DFT results

Hf2RuTa (P4/mmm)
functional: HSE12s
density of states within about 0.4 eV of the Fermi level: 0.711 states/eV per atom